Computed values

crystal	symmetry	case	functional	result
Zn3SSeTe	Imm2	-	GGA-PBEsol	average volume per atom 23.0 Å3/atom
Pb5CdSe3Te3	P3m1	-1.5% equibiaxial strain in (11-20)	PET-MAD-S 1.6 (machine-learned potential)	E(ε) − E(0) 2.605 meV atom⁻¹; mean in-plane stress (negative in compression) -0.924 GPa